With PET-OMat-S (machine-learned potential), we obtain for Ta₂VN₃ (Pmn2₁) a bulk modulus of 336 GPa. Calculations on Al₃PAs₂ (Cm) with PET-OMAD-S (machine-learned potential) yield a bulk modulus of 72 GPa. With LDA, we obtain for Fe (Im-3m) (started as Fmmm) (remark: doubtful) a bulk modulus of 248 GPa. In the lab, Fe (Im-3m) shows a bulk modulus of 160 GPa (bcc). With PBE+D3(BJ), we obtain for Al2SeS (P21/m) a bulk modulus of 22 GPa. With SevenNet-l3i5 (machine-learned potential), we obtain for HfVN₂ (P4/mmm) a bulk modulus of 286 GPa. Calculations on Ga₂AlN₃ (Immm) with SevenNet-l3i5+D3(BJ) (machine-learned potential) yield a bulk modulus of 237 GPa. Calculations on AlAgO₃ (Pm3̄m) with GGA-PBEsol yield a bulk modulus of 158 GPa. Calculations on NiRuAl₅ (R3m) with PET-OMat-S (machine-learned potential) yield a bulk modulus of 112 GPa. With Stillinger-Weber (force field), we obtain for Zn₆SSe₅ (Cm) a bulk modulus of 70 GPa. Calculations on ordered GeS₀.₂₅Se₁.₇₅ (C2) with PET-OMat-S+D3(BJ) (machine-learned potential) (remark: doubtful: it relaxed to a cell whose proportions differ from the given one's by over 8%) yield a bulk modulus of 22 GPa. With SevenNet-l3i5 (machine-learned potential), we obtain for TiAlAs2 (P-4m2) a bulk modulus of 69 GPa. With MEAM (force field), we obtain for MnFe₂Co (R3̄m) a bulk modulus of 176 GPa.